[PET-OMat-S+D3(BJ) (machine-learned potential)] trigonal ZrMoN2 in #157, (10-10) slab, thickness t = 15.1 Å: surface formation energy = 3.16 J m⁻²
[HISS+SOC] monoclinic In2PSb in #8, (010) slab, thickness t = 8.8 Å (remark: doubtful: it includes the strain energy of another functional's geometry): surface formation energy = 0.55 J m⁻²
[DFT (r2SCAN)] monoclinic CoAuCu4Sn6 in #12, (100) slab, thickness t = 6.2 Å: surface formation energy = 1.04 J m⁻²
[AM05] tetragonal LaPtAuSi2 in #129, (100) slab, thickness t = 6.5 Å (remark: doubtful: it includes the strain energy of another functional's geometry): surface formation energy = 1.54 J m⁻²
[r²SCAN+rVV10] Fr2WOCl5 in I4mm, (100) surface, 10.7 Å film: surface formation energy = 0.20 J m⁻²
[DFT (r2SCAN)] monoclinic Mg2PdAu8 in #12, (001) slab, thickness t = 12.4 Å: surface formation energy = 1.11 J m⁻²
[DFT (LDA)] rhombohedral Sc4RhNi2 in #166, (0001) slab, thickness t = 21.6 Å (remark: doubtful: it includes the strain energy of another functional's geometry): surface formation energy = 1.31 J m⁻²
[r²SCAN+D3(BJ)] monoclinic Ti4Nb2CN5 in #12, (100) slab, thickness t = 9.1 Å (remark: doubtful: it includes the strain energy of another functional's geometry): surface formation energy = 3.17 J m⁻²